Calculated properties

[r2SCAN on r2SCAN+rVV10 geometries] isolated slab with 6 metal-atom layers built from bulk P21/c ZrO2 in the (001) orientation, 2 × 1 lateral supercell, no passivation, Sr_Zr ×1 and V_O ×1 per 54 Å² cell, dopants in the outermost cation plane (remark: the same calculation in r2SCAN+rVV10 missed its lab check; the doped film is only metastable with the dopants in the middle): E_seg (vs. film center, < 0 favorable) = -2.057 eV per Sr
[HSE06 + transition-state theory with r2SCAN prefactors] interstitial H in a non-crystalline In-Ga-Zn mixed oxide (In:Ga:Zn = 2:1:1 by moles of metal), averaged over sites (remark: a learned potential made the glass; not checked against measurements; in r2SCAN it would probably ionise first at some sites): log10(rate/s⁻¹) at T = 100 °C, metal-bound H hopping to another metal by the lowest-barrier path, charge -1 = 2.7
[PBEsol on HSE06 geometries] rutile GeO2, complex of aluminum replacing germanium and gallium replacing germanium, charge 0, spin 1, about Cs symmetry, nucleus: Ga with 6 O at 1.87 to 2.06 Å, part of the defect, 2.06 Å from the atom with the most spin (remark: not a gapped ground state in this method): ⁶⁹Ga quadrupole coupling constant = 14.2 MHz, N↑ − N↓ in the atom's Voronoi cell = -0.007 electrons
[HSE06 + one-dimensional multiphonon theory] zinc-blende GaSb [F-43m], antimony-on-gallium antisite defect, spin state with total moment 0 μB for defect charge +2 and 1 μB for defect charge +1 (remark: other routes probably dominate; depends on where the coupling is taken; such values missed their lab check badly, and real capture can be far faster): direct NMP hole capture cross section, 300 K, charge state +1 = 4e-20 cm², direct NMP hole capture cross section, 150 K, charge state +1 = 5.6e-22 cm², direct NMP hole capture cross section, 450 K, charge state +1 = 3.1e-19 cm², hole capture coefficient Cp at room temperature by direct multiphonon capture, initial charge state +1 = 6.9e-13 cm³/s, activation energy of the hole capture cross section near 300 K for charge state +1 = 0.15 eV
[PBE0-D3(BJ)/SMD//B3LYP-D4] H2PO4⁻-mediated cleavage of the Si-O bond of Si(OH)2F-OH in water, microsolvated by 3 extra waters, 1 mol/L etchant, associative route (remark: this method missed its lab check): maximum Gibbs energy rise from the reactants or any minimum to a later transition state at 25 °C = 35.1 kJ mol⁻¹, log10 of the reaction rate per bond in 1/s from the Eyring equation at 25 °C with 1 M etchant = 6.6
[collision-limit rate theory on ωB97M-V//ωB97X-D3(BJ)] gas-phase CoCl2 + HN(CH3)2 ⟶ Co(N(CH3)2)Cl + HCl (remark: this method missed its lab check on rates; no saddle was found, and the real rate may be far lower; the pair may be trapped as a complex): log₁₀ of the upper-bound fraction of reactive collisions at 100 °C (infinite-pressure limit) = -11.9, log₁₀ of the upper-bound fraction of reactive collisions at 200 °C (infinite-pressure limit) = -9.3, log₁₀ of the upper-bound fraction of reactive collisions at 300 °C (infinite-pressure limit) = -7.6, log₁₀ of the upper-bound fraction of reactive collisions at 400 °C (infinite-pressure limit) = -6.4
[rev-vdW-DF2 on r2SCAN+rVV10 geometries] GeSe (amorphous), reaction Ge-Se + NH3 → Ge-NH2 + H-Se of one molecule with one Ge-Se bond, for cleavage of one 2.5 Å bond selected for a low transition-state energy, where the attacked Ge has 2 Se neighbors and the departing Se has 2 Ge neighbors, with an Ge–Se–Ge angle of 93° (remark: the same calculation in r2SCAN+rVV10 missed its lab check on reaction energies; a learned potential made the glass; the attacked bond doesn't fully break): energy change on reaction, starting from the free gas and the gas-free glass (negative when favoured) = 1.27 eV
[HSE06] an N dangling bond (backed by three Al) near the interface of Al2O3 on Al0.25Ga0.75N(0001), 1.1 Å into the Al0.25Ga0.75N from interface 2, the N face, (000-1), of Al0.25Ga0.75N against Al2O3, total charge 0, reaction: N• + H2 → N-H + H (remark: one path at one site in one model; not checked against measurements): reaction energy from isolated reactants to isolated products = -0.29 eV
[collision-limit rate theory on PW6B95-D3(BJ)//ωB97X-D3(BJ)] gas-phase protolysis ScCp2Cl + HI → ScCp2I + HCl (remark: the same calculation in ωB97M-V missed its lab check on rates; no saddle was found, and the real rate may be far lower): log10 k∞ at 100 °C (upper limit, k∞ in cm³ molecule⁻¹ s⁻¹) = -10.0, log10 k∞ at 200 °C (upper limit, k∞ in cm³ molecule⁻¹ s⁻¹) = -10.0, log10 k∞ at 300 °C (upper limit, k∞ in cm³ molecule⁻¹ s⁻¹) = -9.9, log10 k∞ at 400 °C (upper limit, k∞ in cm³ molecule⁻¹ s⁻¹) = -9.9
[r²SCAN] a-In-Ga-O (cation ratio In:Ga = 1:2), O atom (bonded to 2 In and 2 Ga; to 1 In and 2 Ga without the defect; 2.38 Å from the defect) at interstitial H (charge -1; as H on metal; nearest metals Ga at 1.6 Å, In at 2.1 Å, Ga at 2.8 Å, Ga at 2.8 Å and Ga at 2.8 Å) (remark: such values missed their lab check; a learned potential made the glass; usually not the lowest form at this charge): NQCC C_Q for ¹⁷O = 4.28 MHz, EFG tensor asymmetry = 0.87
[PBEsol on HSE06 geometries] monoclinic O2Zr [P21/c], complex of lanthanum replacing zirconium and niobium replacing zirconium, charge +1, spin 1/2, about C1 symmetry, nucleus: Zr with 7 O at 2.03 to 2.32 Å, 2.23 Å from the atom with the most spin (remark: a lower, rearranged state exists): e²qQ/h (⁹¹Zr) = 25.1 MHz, N↑ − N↓ in the atom's Voronoi cell = 0.005 electrons
[RPBE] 3-atom antimony cluster on the (111) surface of aluminum, lowest total energy among the structures sampled, no cluster-surface reaction (remark: the same calculation in r2SCAN+rVV10 missed its lab check): island binding energy per atom with respect to well-separated adatoms (> 0 if bound) = -0.18 eV, energy to remove one atom from the cluster as an isolated adatom = -0.19 eV, Eb/n relative to isolated gas-phase atoms (positive = bound) = 2.66 eV
[PBEsol on r2SCAN geometries] an extra La atom in silicon-rich hydrogenated amorphous silicon nitride (SiN:H) with 13% H, mean over cells' lowest sites (remark: not checked against measurements; the glass is a bond-switching model): (+1/+3) charge transition level above the VBM = 0.17 eV
[rev-vdW-DF2] reaction Rh(cod)(Cp)* + O* → Rh(cod)* + cyclo[CH(O)CHCHCHCH]* on Rh(211), cod: 1,5-cyclooctadiene (remark: this method missed its lab check; an adsorbate's ring lies on the surface, and has nearly left its metal; only an estimate, as no saddle converged): E_act vs. separately adsorbed reactants = 1.21 eV
[ωB97M-V/SMD//B3LYP-D4] first transition state in the aqueous oxidation of the Si-Si bond of Si(OH)3-Si(SiH3)2GeH3 (a cluster model of SiGe) by H2O2, 3 further explicit waters, etchant at 1 mol/L, multistep oxidation; at this point: Si-O forms and H transfer: Wiberg bond order between the central Si and the leaving Si = 0.82, q_IAO(central Si) = 1.55 e, IAO charge on the leaving Si = -0.24 e, Wiberg index for the partially formed Si-O bond = 0.35
[optB88-vdW//rev-vdW-DF2] *Ti(CH3)Cl3 + *AlH3 → *Ti(CH3)Cl2 + *AlH3Cl on Al-terminated Al3Ti(110) (remark: this method puts whole depositions too far uphill): reaction energy relative to isolated adsorbed species, without coadsorbate interactions = 0.28 eV
[HSE06 on r2SCAN geometries] reduced-density amorphous InGaZnO4 (ρ = 5.53 g cm⁻³), O atom (bonded to 2 Ga and 1 Zn; 3.31 Å from the defect) at an O vacancy holding one H (charge -1; as H on metal; the missing O was bonded to 1 Ga and 2 Zn; nearest metals Zn at 1.2 Å, Zn at 1.8 Å, Ga at 1.9 Å, Zn at 3.3 Å and Ga at 3.8 Å) (remark: such values missed their lab check; a learned potential made the glass; it may ionize in a larger cell; metals trap two of the electrons, and in HSE06 such forms are almost never as stable as charge +1): NQCC C_Q for ¹⁷O = 4.60 MHz
[PBEsol] Sb-for-Si substitution at the (103)[010] symmetric tilt grain boundary in MoSi2 with the C11b structure, Γ = 1/0.99 atoms/nm² (remark: not checked against measurements): solute-induced change in the work of separation per solute atom in the Rice-Wang model, lowest-energy site on either fracture surface (negative = embrittling) = -2.28 eV
[HSE06-D3(BJ)//r2SCAN+rVV10] (2×1)-reconstructed Si(100) surface with each dimer atom capped by a single H, etch step (*Si)2(*SiH)SiH + HCl(g) → (*Si)(*SiH)SiHCl + *SiH (HCl breaking the Si-Si back bond; doped with P; P in place of a subsurface Si, two bonds from the site), cell area 1.18 nm² (remark: r2SCAN+rVV10 missed its lab check on barriers; a state is metallic, and so sensitive to the k-mesh; for very heavy doping, and the dopant's effect is uncertain by about 0.1 eV; its electronic state is in doubt; other bonds change too): activation energy Ea with respect to the adsorbed reactant state = 1.45 eV, transition state energy ETS referenced to the free reactants = 1.21 eV, reverse barrier height (from an intermediate state) = 0.90 eV, overall activation barrier ΔE‡ (largest uphill difference between any state and a subsequent one) = 1.45 eV
[transition-state theory on PBEsol with r2SCAN+rVV10's prefactor] single Pt atom adsorbed on Ag(110) (remark: the same calculation in r2SCAN+rVV10 missed its lab check on barriers; the adatom is metastable, as it's lower once it enters or rearranges the surface; the prefactor is assumed, and may be tenfold off): exchange frequency per pathway with a surface atom at 25 °C = 1.3e+07 s⁻¹, exchange frequency per pathway with a surface atom at 100 °C = 1.4e+08 s⁻¹, exchange frequency per pathway with a surface atom at 250 °C = 2.2e+09 s⁻¹, exchange frequency per pathway with a surface atom at 400 °C = 1e+10 s⁻¹
[r2SCAN+rVV10] hydrogenated amorphous silicon carbonitride (SiCN:H) with 21% H (modelled as Si46N32C26H28), reaction Si-N + HCl → Si-Cl + H-N of one molecule with one Si-N bond, at one 1.71 Å bond picked for a low transition state and as typical, with the attacked Si bonded to 1 H and 3 N, and the leaving N to 1 H and 2 Si at angles of 92° and 131° to the bond, at the transition state (remark: the glass is a bond-switching model; the highest of 2 saddles; the attacked bond doesn't fully break): imaginary-mode wavenumber with the rest of the host held rigid = 381 1/cm, d(Si–N) between the attacked and leaving atoms = 1.77 Å, distance between the attacked Si and the Cl of the molecule = 3.49 Å, distance of the transferred hydrogen atom from the molecule's chlorine atom = 1.46 Å, distance between the leaving N and the transferred H = 1.48 Å
[binary-encounter-Bethe (BEB) theory on G0W0 levels//ωB97X-D3(BJ)] gaseous MnCl(CO)3, name: tricarbonylchloromanganese (remark: not checked against measurements): total ionization cross section at an incident electron energy of 10 eV = 0.114 Å², total ionization cross section at an incident electron energy of 12 eV = 0.578 Å², total ionization cross section at an incident electron energy of 15 eV = 1.75 Å², total ionization cross section at an incident electron energy of 20 eV = 4.39 Å², total ionization cross section at an incident electron energy of 30 eV = 9.18 Å², total ionization cross section at an incident electron energy of 50 eV = 13.7 Å²
[RPBE//r2SCAN+rVV10] bulk solid phase of CuO [P21/c], etch reaction CuO(s) + 2 HCl(g) + PMe3(g) → CuCl2(PMe3)(g) + H2O(g) (remark: only r2SCAN+rVV10 has a lab check's verdict; r2SCAN+rVV10 distorts this crystal's cell): overall reaction energy per removed atom = -1.84 eV
[r²SCAN] two CsCl-type RuAl(110) crystals separated by 7 atomic planes of rock-salt TaN(111) with N termination, bottom layer first, near-coincidence cell with 8, 12 and 8 surface unit cells, strain no more than 3%, twist angles between neighbouring crystals' close-packed directions θ1 = 7°, θ2 = 7° (remark: this method missed its lab check; an idealized interface; a layer is distorted or partly rebuilt; counted to the lower form of the bare face; it has moments that may be an artifact): work of adhesion between the lower RuAl and the TaN = 1.68 J m-2
[PBEsol ΔSCF on r2SCAN+rVV10 geometries] bare (111) face of Cu2O, C atom (in C2H5Zn; bonded to 2 H, C and Zn) of reacted ZnEt2 (split into C2H5Zn (on Cu and O) and C2H5O (with O from the slab, with no bond to the surface)), at a coverage of 0.81/nm² (remark: its lab check passed, but had no case like this; another termination may be more stable; the surface is metastable, as it has a lower form; includes a rearrangement of the slab; other products may be lower): C 1s binding energy (referenced to the vacuum level of the adsorbate-free surface, calibrated to one measured line) = 289.35 eV
[LAK on r2SCAN geometries] amorphous In-Ga-Zn-O (In:Ga:Zn = 2:1:2), In atom (bonded to 5 O; 3.99 Å from the defect) at interstitial H (charge +1; as a hydroxyl; nearest metals Zn at 2.5 Å, In at 2.6 Å, In at 2.7 Å, Zn at 2.9 Å and In at 3.1 Å) (remark: such values missed their lab check, which had only other elements; a learned potential made the glass): ¹¹⁵In quadrupole coupling C_Q (eQV_zz/h) = -199 MHz
[ωB97M-V//ωB97X-D3(BJ)] gaseous Pt(vtms)(CO)2, name: dicarbonyl(vinyltrimethylsilane)platinum: carbon 2p content of the orbital vacated by vertical electron removal = 41 %, platinum 5d content of the orbital vacated by vertical electron removal = 37 %, carbon 2s content of the orbital vacated by vertical electron removal = 11 %, contribution from outside the free atoms' occupied shells to the orbital emptied by vertical ionisation = 4 %, r.m.s. radius of the orbital that loses an electron on vertical ionisation = 2.0 Å
[HSE06] H_i in a-In-W-O (In:W = 14:1) (remark: a learned potential made the glass; not checked against measurements; leaves out levels buried in the valence band; some of its traps are shallow in r2SCAN, and may ionise in a larger cell): spread (standard deviation) across sites of the occupied Kohn–Sham defect state for a hydroxyl next to two trapped electrons, charge state -1 = 0.35 eV
[HSE06] zinc-blende GeSi [F-43m], sulfur replacing silicon, an ordered alloy, charge +1, spin 1/2, about Td symmetry, nucleus: Ge with 4 Si at 2.40 Å, 7.75 Å from the atom with the most spin, mean of 12 alike: N↑ − N↓ in the atom's Voronoi cell = 0.003 electrons, local s-channel spin population (PAW-sphere projection) = 0.001 electrons, l = 1 component of the spin population in the atom's PAW sphere = 0.001 electrons
[r2SCAN+rVV10] a bilayer of α-In2Se3-type In2S3 (fourfold side up) on α-In2Se3-type In2S3 (fourfold side down) sliding from AbBcA BaCcB to AbBcA CbAaC stacking, under a vertical pressure of 2 GPa, sites lettered from the bottom, anions in capitals (remark: not checked against measurements; a layer's own planes slip at some shifts, so it may keep its form only by symmetry): in-plane lattice parameter a constrained to the monolayer value = 3.868 Å, change in the electrostatic potential discontinuity, top-side minus bottom-side vacuum = -4.1 mV, 2D ferroelectric polarization (half the magnitude of the out-of-plane dipole change per area on switching) = 0.018 pC/m
[HSE06] C [Fd-3m], complex of substitutional beryllium and substitutional germanium, charge -1, spin 1/2, about C3v symmetry, nucleus: C with 4 C at 1.53 to 1.55 Å, 4.95 Å from the atom with the most spin, mean of 3 alike: isotropic ¹³C hyperfine coupling constant = 17.9 MHz, axial component b of the carbon-13 hyperfine tensor (A∥ = a + 2b) = 1.94 MHz, N↑ − N↓ in the atom's Voronoi cell = 0.016 electrons, local s-channel spin population (PAW-sphere projection) = 0.003 electrons, l = 1 component of the spin population in the atom's PAW sphere = 0.009 electrons
[r²SCAN] amorphous In-Ga-Zn-O (In:Ga:Zn = 2:3:1), Ga atom (bonded to 4 O at 1.81 to 1.92 Å) (the higher in coupling of 2 such), quenched, defect-free, sample ID 8 (remark: such values missed their lab check; a learned potential made the glass): ⁷¹Ga quadrupole coupling constant (C_Q) = 33.6 MHz, EFG tensor asymmetry = 0.44